* MgY3O [Pm-3m]: HSE06 formation energy -1.3 eV per atom